| Crystal | Space group | System | Functional | Remark | Result |
|---|---|---|---|---|---|
| Ge | - | Rh_Ge, net spin moment: 0 μB for charge +1, 1 μB for charge 0 | DD-r2SCAN | - | ΔQ (+1/0) 2.88 amu^½ Å; largest single-atom relaxation between charge states +1 and 0 0.12 Å |
| the reaction N2* → 2 N* on Ir(211) precovered with 11.0 F per nm² | - | 1.09 nm² cell | RPBE//rev-vdW-DF2 | the layer rearranges into a higher form than its reference, and a lower one may exist; the barrier may be too high, as the path starts above the reactants' lowest state; the reactant is unbound in this method, so this means little | reaction barrier measured from the adsorbed reactant 2.61 eV |
| the gas-phase dissociation Bi(NH2)2 → Bi(NH2) + NH2 | - | - | ωB97M-V//ωB97X-D3(BJ) | not checked against measurements | ΔE_diss(0 K) 1.98 eV |
| initially clean Ni(100) after adsorption of 16.7 S atoms per nm² | - | lateral cell area of 0.96 nm² | r2SCAN+rVV10 | a rebuilt layer, which a real surface needn't reach; its electronic state is in doubt | ⟨Q_Bader⟩ for added S bound to 7 Ni, the highest of which is more than 0.6 Å above it -0.66 e; average bond distance r(S–Ni) for added S located more than 0.6 Å below the topmost of its 7 bonded Ni 2.235 Å |
| monoclinic HfO2 | - | H_i–N_O complex, charge +2, at a 3-fold site of O, C1 symmetry, atom: the defect's H, with 1 N as neighbours | r2SCAN | - | on-site force constant along the stiffest axis (all other atoms fixed) 40.1 eV/Å²; middle eigenvalue of the on-site force-constant matrix with all other atoms held fixed 7.31 eV/Å²; on-site force constant along the softest direction (all other atoms fixed) 2.29 eV/Å²; harmonic zero-point energy difference (H minus D) 97 meV |
| reaction TiBr4(g) + 3/2 SiH4(g) → TiSi(s) + 1/2 SiBr2(g) + 3/2 H2(g) + 3 HBr(g) | - | - | rev-vdW-DF2 | this method missed its lab check, putting depositions too far uphill | ΔE_elec of reaction 3.02 eV; thermodynamic driving force as ΔG of reaction at 200 °C, each gas at 1 bar 1.44 eV; thermodynamic driving force as ΔG of reaction at 300 °C, each gas at 1 bar 1.14 eV; thermodynamic driving force as ΔG of reaction at 400 °C, each gas at 1 bar 0.84 eV |
| amorphous multicomponent oxide with In, Ga and Zn cations in a mole ratio of 1:3:2 | - | O atom (bonded to 1 In, 1 Ga and 1 Zn; 3.15 Å from the defect) at an O vacancy (charge 0; the missing O was bonded to 2 Ga and 1 Zn; nearest metals Ga at 1.5 Å, Ga at 1.8 Å, Zn at 2.7 Å, Ga at 3.4 Å and Zn at 3.5 Å) | r2SCAN | not checked against measurements; a learned potential made the glass; with the core hole its sign may differ | O 1s binding energy shift in the initial-state approximation, relative to the O mean in the pristine film 0.06 eV; initial-state O 1s core-level binding energy shift relative to the same atom in the defect-free structure 0.06 eV |
| intact O2 molecule in the interstitial space of amorphous In–Ga–Zn oxide (In/Ga/Zn = 2/1/3) | - | at a void-edge site hosting molecular O2 (S = 1) at q = 0, neither O coordinated to a metal, EF = EC, O2 gas reference | HISS | a learned potential made the glass; not checked against measurements, and a related check on crystals missed; without dispersion; one site in one model | charged-state formation energy (q = 0) 0.67 eV; charged-state formation energy (q = -1) -0.01 eV; charged-state formation energy (q = -2) -1.06 eV |
| wurtzite GaN doped with 33.3% Sc on the cation sites | - | no applied stress, one SQS realization with cell contents Ga32Sc16N48, uniformly poled (one domain) | HSE06 | not checked against measurements | 33 component of the piezoelectric stress tensor e 1.66 C m⁻²; 31 component of the piezoelectric stress tensor e -0.52 C m⁻²; 15 component of the piezoelectric stress tensor e -0.24 C m⁻²; effective piezoelectric stress coefficient e31,f of a clamped film -1.37 C m⁻² |
| rutile TiO2 with 1 Ge for Ti in 8 formula units | - | (101) film clamped to the lattice of RuO2, space group P-1 | r2SCAN+rVV10 | not checked against measurements | calculated band gap 2.26 eV |
| magnesium–osmium neutral-atom pair in isolation | - | lowest-energy spin-unrestricted solution found | scalar-relativistic MP2 | unlike r2SCAN's | net unpaired electron count at an internuclear distance of 1.4 Å 0.00 |
| gaseous GeMe2Et⁺ | - | singlet, cation of: ethyldimethylgermanium | ωB97X-D3(BJ) | - | ZPE 3.768 eV |
| initially clean Cu(111) after adsorption of 6.1 Br atoms per nm² | - | removal of one surface atom as CuBr(g), lateral cell area of 0.66 nm² | rev-vdW-DF2//r2SCAN+rVV10 | not checked against measurements; an upper bound | removal energy at the easiest site found, with any ligands taken from the surface 3.93 eV |
| amorphous In-Ga oxide (In:Ga = 1:1) | - | O atom (of a hydroxyl; neighbours In at 2.17 Å (which has 6 O), In at 2.29 Å (7 O), In at 2.31 Å (5 O); H at 0.979 Å; 0.98 Å from the defect) at interstitial H (charge -1; as a hydroxyl; nearest metals In at 2.4 Å, Ga at 2.5 Å, In at 2.5 Å, In at 2.7 Å and Ga at 3.0 Å) | HSE06 on r2SCAN geometries | such values missed their lab check; a learned potential made the glass; metals trap two of the electrons, and in HSE06 such forms are almost never as stable as charge +1; includes a lasting rearrangement of the glass | C_Q(¹⁷O) -5.21 MHz; ηQ 0.54 |
| the gas-phase ion-pair formation e⁻ + Mo(NtBu)2H → Mo(NtBu)H⁻ + NtBu⁺ (rearranged) + e⁻ | - | - | B2GP-PLYP-D3(BJ)//ωB97X-D3(BJ) | not checked against measurements; a ground state's spin is unsure; spin-contaminated | thermochemical threshold at 0 K 10.59 eV |
| AlTi | P4/mmm | unsupported (111) film with a thickness of 0.92 nm, made, indices of the four-atom cell, 4 atomic layers, 300 K, current along [1-10], by projection on atomic spheres | r2SCAN | magnetic here, unlike the bulk, perhaps spuriously; functionals differ widely on its moments | proportion of the total ballistic conductance G_bal on the Al and Ti atoms of plane 1 from the top 23.7 %; proportion of the total ballistic conductance G_bal on the Al and Ti atoms of plane 2 from the top 26.3 % |